Crystal, System, Method, Remark, Result
fcc Cu Σ13 (510)[001] symmetric tilt grain boundary containing Ni, solute coverage of one atom per 0.98 nm², GGA-PBEsol, the same calculation in r2SCAN missed its lab check, segregation energy from a substitutional site in bulk Cu (negative if bound) (most stable site) 0.01 eV
interfacial Sn at coincident Cu(001)/TiN(001), "solute on an Cu site, 2.5 Å from the interface, 0.83 nm²/solute, 13:9 matched surface cells, rotated 33.7°, TiN strained by 1.5%/1.5%", r²SCAN, "not checked against measurements; an idealized interface, with no sites tried inside the TiN", segregation energy from a substitutional site in bulk Cu (negative if bound) -0.55 eV
interfacial Pd in the Cu(111)/TaN(111) coincidence cell (rocksalt TaN terminated by Ta), "solute occupying the most compressed Cu site, one per 0.72 nm², surface cells matched 13:9, rotated by 13.9°, TaN strained -2.3% and -2.3%", r²SCAN, "not checked against measurements; an idealized interface, with no sites tried inside the TaN; the partner has distorted; the solute relaxes over 1 Å off that site", segregation energy from a substitutional site in bulk Cu (negative if bound) 0.31 eV
Hf at the coincidence interface of Cu(111) with Si-terminated 3C-SiC(111), "one solute atom per 0.72 nm², matched at 13:9 surface cells, rotated by 13.9°, SiC strained by -1.4% and -1.4%", RPBE, "not checked against measurements; an idealized interface, with no sites tried inside the SiC", segregation energy from a substitutional site in bulk Cu (negative if bound) (most stable site) -0.90 eV
Co at the coherently matched interface of an h-BN bilayer with Cu(111), "solute coverage 1 atom per 0.66 nm², 1:1 coincidence cell, 0° rotation, BN strained 0.7% and 0.7%", rev-vdW-DF2, "not checked against measurements; an idealized interface, with no sites tried inside the BN", segregation energy from a substitutional site in bulk Cu (negative if bound) (most stable site) 0.04 eV
"interfacial Al in the Cu(111)/Al2O3(0001) coincidence interface (alpha polymorph of Al2O3, O-terminated)", "solute coverage 1 atom per 0.72 nm², 13:4 coincidence cell, 13.9° rotation, Al2O3 strained -4.2% and -4.2%", RPBE, "not checked against measurements; an idealized interface, with no sites tried inside the Al2O3; a lower, rearranged form isn't counted; it has slipped into the other material's first layer; the host has moments that may be an artifact", segregation energy from a substitutional site in bulk Cu (negative if bound) (most stable site) -4.85 eV
Br impurity at the coincidence interface of (111)-oriented Cu and (0001)-oriented Ru, "1 solute per 0.72 nm², 13:12 surface unit cell match, twist angle 16.1°, Ru strain -2.7% and -2.7%", RPBE, "not checked against measurements; an idealized interface, with no sites tried inside the Ru", segregation energy from a substitutional site in bulk Cu (negative if bound) (most stable site) -0.41 eV
Ir at the coincidence interface between Cu(111) and bcc Ta(110), "most compressed Cu site, 0.78 nm² per solute atom, 14:10 surface-cell supercell match, 10.2° in-plane twist, strain of 3.1% and -2.7% applied to Ta", r²SCAN, "not checked against measurements; an idealized interface, with no sites tried inside the Ta", segregation energy from a substitutional site in bulk Cu (negative if bound) 0.11 eV